Computed values

At the DFT-PBEsol level, N at the Σ17 (530)[001] symmetric tilt boundary in bcc W (one impurity atom per 0.88 nm²) (remark: the same calculation in r2SCAN missed its lab check) shows a lowest segregation energy, referenced to an interstitial site in bulk W (negative values favour segregation) of -2.49 eV.